{"compound": "WMoSSe₃", "space_group": "P3m1", "system": "Sb_{Mo} defect, substituted fraction x = 1/4", "method": "vdW-DF-C09", "remark": "doubtful: it includes the strain energy of another functional's geometry", "substitutional energy [eV]": 4.8}
{"compound": "MgZn₅O₆", "space_group": "P3m1", "system": "N_{O} defect (site 1 of 6), substituted fraction x = 1/24", "method": "DFT-PBE", "substitutional energy [eV]": 5.6}
{"compound": "In₄TeSe₂S", "space_group": "P3m1", "system": "Sb_{Se} defect (site 2 of 2), substituted fraction x = 1/8", "method": "PBE+D3(BJ)", "substitutional energy [eV]": 1.9}
{"compound": "lanthanum yttriate", "space_group": "P3m1", "system": "Cd_{Y} defect, substituted fraction x = 1/6", "method": "PET-OMat-S (machine-learned potential)", "substitutional energy [eV]": 7.4}
{"compound": "YRu₂Si₂", "space_group": "I4/mmm", "system": "Zr_{Y} defect, substituted fraction x = 1/5", "method": "PET-OMat-S (machine-learned potential)", "substitutional energy [eV]": 0.8}
{"compound": "W₂MoN₃", "space_group": "P6̄m2", "system": "Ta_{W} defect, substituted fraction x = 1/8", "method": "DFT-PBEsol", "substitutional energy [eV]": -2.2}
{"compound": "CoNi₃Si₈", "space_group": "Pm3̄m", "system": "Au_{Ni} defect, substituted fraction x = 1/6", "method": "DFT-r2SCAN", "remark": "doubtful: it includes the strain energy of another functional's geometry", "substitutional energy [eV]": 2.9}
{"compound": "ordered Sn₀.₂₅Si₀.₇₅O₂", "space_group": "Immm", "system": "Al_{Si} defect (6-fold site), substituted fraction x = 1/12", "method": "DFT-PBEsol", "remark": "doubtful: it includes the strain energy of another functional's geometry", "substitutional energy [eV]": 0.7}
{"compound": "Pt₂PdNiSi₄", "space_group": "Pm", "system": "Cu_{Ni} defect, substituted fraction x = 1/4", "method": "MACE-MPA-0 (machine-learned potential)", "substitutional energy [eV]": 1.2}
{"compound": "LiPSe₂", "space_group": "Cc", "system": "I_{Se} defect (2-fold site), +2.4% biaxial strain in the (100) plane (indexed on the ordered cell), 1 in 16", "method": "PET-OMat-S (machine-learned potential)", "substitutional energy [eV]": 0.6}
{"compound": "ordered GaTe₀.₅Se₀.₅", "space_group": "P6₃mc", "system": "Ge_{Ga} defect (next to 1 Ga and 3 Te), substituted fraction x = 1/16", "method": "PBE+D3(BJ)", "remark": "doubtful", "substitutional energy [eV]": 1.1}
{"compound": "Ga₂S₂Te", "space_group": "I4₁md", "system": "Sn_{Ga} defect, substituted fraction x = 1/12", "method": "DFT-PBEsol", "substitutional energy [eV]": 1.5}
{"compound": "ordered CsCl₀.₅Br₀.₅", "space_group": "P4/mmm", "system": "O_{Cl} defect, substituted fraction x = 1/8", "method": "DFT-PBEsol", "substitutional energy [eV]": 3.1}
{"compound": "Rh₃Pb₂Se₂", "space_group": "R3̄m", "system": "Al_{Pb} defect (6-fold site), substituted fraction x = 1/8", "method": "MACE-MPA-0 (machine-learned potential)", "substitutional energy [eV]": -0.4}
{"compound": "NaHF2", "space_group": "I4/mcm", "system": "Ca substituting for Na, 1 in 8", "method": "BLYP+D3", "substitutional energy [eV]": 0.2}
{"compound": "GaAl3O6", "space_group": "R3", "system": "Pb substituting for Al (site 2 of 3), 1 in 12", "method": "DFT (LDA)", "remark": "doubtful: it includes the strain energy of another functional's geometry", "substitutional energy [eV]": 8.8}
{"compound": "BaSrPd₄As₄", "space_group": "C2/m", "system": "Si_{As} defect (site 1 of 2), substituted fraction x = 1/12", "method": "SevenNet-0 (machine-learned potential)", "substitutional energy [eV]": -0.1}
{"compound": "Ac₂O₂BrCl", "space_group": "P4mm", "system": "S_{Cl} defect, substituted fraction x = 1/4", "method": "DFT (LDA)", "remark": "doubtful: it includes the strain energy of another functional's geometry", "substitutional energy [eV]": 3.2}
{"compound": "Ba₃Zr₂HfO₉", "space_group": "P3̄m1", "system": "Sr_{Ba} defect (site 2 of 2), substituted fraction x = 1/6", "method": "MACE-MPA-0 (machine-learned potential)", "substitutional energy [eV]": 0.1}
{"compound": "HfWN₂", "space_group": "P6̄m2", "system": "Cl_{N} defect, substituted fraction x = 1/18", "method": "vdW-DF2", "remark": "doubtful: it includes the strain energy of another functional's geometry", "substitutional energy [eV]": 4.7}
{"compound": "TiO2", "space_group": "Pnma", "system": "Sn substituting for Ti, 1 in 8", "method": "WC", "remark": "doubtful: it includes the strain energy of another functional's geometry", "substitutional energy [eV]": 4.8}
{"compound": "LaFeSi", "space_group": "P4/nmm", "system": "Cr_{Fe} defect, substituted fraction x = 1/8", "method": "SevenNet-0 (machine-learned potential)", "substitutional energy [eV]": 0.7}
{"compound": "face-centered cubic metallic silver", "system": "Li_{Ag} defect, substituted fraction x = 1/27", "method": "DFT-PBE", "substitutional energy [eV]": -0.6}
{"compound": "ordered In₀.₅Ga₀.₅Se", "system": "Cd_{In} defect in a sheet, substituted fraction x = 1/9", "method": "vdW-DF-C09", "remark": "doubtful: it includes the strain energy of another functional's geometry", "substitutional energy [eV]": 1.2}
{"compound": "ordered In₀.₅Al₀.₅P", "space_group": "P4̄m2", "system": "Cd_{Al} defect, substituted fraction x = 1/8", "method": "PBE+D3(BJ)", "remark": "doubtful: it includes the strain energy of another functional's geometry", "substitutional energy [eV]": 1.8}
{"compound": "AgAl", "space_group": "P2/m", "system": "Au_{Ag} defect (next to 10 Ag and 2 Al), substituted fraction x = 1/16", "method": "DFT-PBE", "substitutional energy [eV]": -0.3}
{"compound": "GeSi5N8", "space_group": "I-4", "system": "B substituting for Si (site 2 of 2), 1 in 10", "method": "DFT-PBE", "substitutional energy [eV]": 2.7}
{"compound": "sinoite (disilicon dinitride oxide)", "system": "Sb_{Si} defect, substituted fraction x = 1/12", "method": "PET-OMat-S (machine-learned potential)", "substitutional energy [eV]": 6.0}
{"compound": "WMoN2", "space_group": "P63/mmc", "system": "S substituting for N, 1 in 16", "method": "vdW-DF2", "remark": "doubtful: it includes the strain energy of another functional's geometry", "substitutional energy [eV]": 2.5}
{"compound": "Ti₂CrN₃", "space_group": "P3̄m1", "system": "Sn_{Ti} defect, substituted fraction x = 1/8", "method": "PET-OMat-S (machine-learned potential)", "substitutional energy [eV]": 6.5}
{"compound": "Co₃Pd", "space_group": "Pmm2", "system": "Ni_{Pd} defect, substituted fraction x = 1/8", "method": "DFT-r2SCAN", "remark": "doubtful: it includes the strain energy of another functional's geometry", "substitutional energy [eV]": -0.3}
{"compound": "Ba₂ZrTiO₆", "space_group": "P4mm", "system": "N_{O} defect (next to 2 Zr), substituted fraction x = 1/24", "method": "SevenNet-0 (machine-learned potential)", "substitutional energy [eV]": 5.1}